compound; space group; system; theory; remark; result; measured
Zr3TiSe8; Pmm2; sheet, 1 layer; HSE03; doubtful; ionization potential (IP) 6.12 eV; -
O3-type NaCrS2; R-3m; -; mBJ; -; maximum spin magnetic moment on a single atom 2.823 Bohr magnetons; ordered moment = 2.48 μB (for Cr, powder neutron diffraction)
HfSiO4; I41/amd; -; DFT (LDA); -; theoretical VBM–CBM gap 5.41 eV; HfSiO4 (amorphous): band gap = 6.0 eV
Sn4S5Te2Se; Cm; -; SevenNet-l3i5 (machine-learned potential); -; V/N 27.7 A^3/atom; -
HfZrSe4; P21/m; (010) surface, 5.9 Å film; PET-MAD-S 1.6+D3(BJ) (machine-learned potential); -; E_surf 1.17 J m⁻²; -
SbNiO3; R3; neutral Sb vacancy (site 2 of 2), 40-atom cell; DFT (r2SCAN); -; "mean radial shift ⟨Δr⟩ of the defect's first neighbours (negative if inward) 0.002 Å; largest displacement of a host atom 0.319 Å"; -
IrO2; Pa-3; -; AM05; -; near-Fermi-level density of states (DOS, window half-width ≈ 0.4 eV) 0.619 states/eV per atom; -
Sc2TaNbO8; C222; -; MS2; doubtful; CBM effective mass 0.50 mₑ; -